surface reaction Ir(acac)(CO)(ads) → Ir(CO)(ads) + acac(ads) on Ir(211), acac: acetylacetonate
functional: rev-vdW-DF2
remark: the barrier may be too low, as DFT didn't follow the whole path
stretched Ir-O bond length in the TS geometry (bond breaking): 3.61 Å
ν‡ (magnitude of the imaginary frequency, fixed slab): 55 1/cm
net atomic Bader charges summed over the adsorbate in the transition state: -0.30 e
change in forward activation energy on including zero-point energy: -0.02 eV